When Zr2Ir2SbAs in Pm is calculated with r2SCAN shifted to the HSE06 gap, the RI at 589 nm (vibration direction 35° from a) is 4.45, the n at 589 nm along the indicatrix axis 16° from the crystallographic c axis is 4.47 and the refractive index for 589 nm light polarised parallel to the b-axis is 4.48.
We ran r2SCAN shifted to the HSE06 gap on perovskite strontium niobium oxynitride and found that its index of refraction at 589 nm for light polarized perpendicular to the c-axis is 2.40 and its refractive index nc at 589 nm is 4.47.
When K3Bi2V3O12 in C2/c is calculated with r2SCAN shifted to the HSE06 gap+SOC, the RI at 589 nm (vibration direction 46° from a) is 2.06, the refractive index for 589 nm light polarised parallel to the b-axis is 2.10 and the n at 589 nm along the indicatrix axis 22° from the crystallographic c axis is 2.10.
We ran r2SCAN+rVV10 shifted to the HSE06 gap on Br6 Hg1 Rb2 Se1 in I4/mmm and found that its index of refraction at 589 nm for light polarized perpendicular to the c-axis is 2.92 and its refractive index nc at 589 nm is 3.61.
We ran r2SCAN+rVV10 shifted to the HSE06 gap on aluminum selenide (Al2Se3) in P3m1 and found that its index of refraction at 589 nm for light polarized perpendicular to the c-axis is 2.64 and its refractive index nc at 589 nm is 2.74.
When the potassium aluminum bromide K2AlBr5 in I4mm is calculated with r2SCAN+rVV10 shifted to the HSE06 gap, the index of refraction at 589 nm for light polarized perpendicular to the c-axis is 1.76 and the refractive index nc at 589 nm is 1.71.
We ran r2SCAN+U+rVV10 shifted to the HSE06 gap on the magnesium manganese chloride MgMnCl6 in C2 and found that its n (λ = 589 nm, E nearly ⊥ ab) is 2.37, its RI at 589 nm (vibration direction 4° from a) is 2.46 and its refractive index for 589 nm light polarised parallel to the b-axis is 2.49.
We ran r2SCAN+rVV10 shifted to the HSE06 gap on the cesium yttrium copper bromide CsYCuBr6 in P1 and found that its n at 589 nm along the indicatrix axis 16° from the crystallographic c axis is 2.11, its RI at 589 nm (vibration direction 52° from a) is 2.33 and its index of refraction at 589 nm along a principal axis tilted 30° from b is 2.53.
When the strontium cerium technetium nitride SrCeTcN4 in P2_1/m is calculated with r2SCAN shifted to the HSE06 gap, the n at 589 nm along the indicatrix axis 36° from the crystallographic c axis is 2.54, the refractive index for 589 nm light polarised parallel to the b-axis is 2.71 and the RI at 589 nm (vibration direction 19° from a) is 3.23.
We ran r2SCAN+rVV10 shifted to the HSE06 gap on Tl2CN2 in P-1 and found that its refractive index at 589 nm nearly normal to the ac plane is 2.65, its n at 589 nm along the indicatrix axis 23° from the crystallographic c axis is 2.74 and its RI at 589 nm (vibration direction 15° from a) is 3.39.
When the actinium sulfide AcS2 in P2_1/c is calculated with r2SCAN+rVV10 shifted to the HSE06 gap, the n (E ∥ a, λ = 589 nm) is 2.54, the refractive index for 589 nm light polarised parallel to the b-axis is 2.72 and the refractive index nc at 589 nm is 2.92.
We ran r2SCAN+U shifted to the HSE06 gap on Mn7SbO8(AsO4) in Imma and found that its n (E ∥ a, λ = 589 nm) is 2.00, its refractive index for 589 nm light polarised parallel to the b-axis is 2.00 and its refractive index nc at 589 nm is 1.99. Experiment gives it a refractive index of 1.95 (manganostibite, at 589 nm, single value).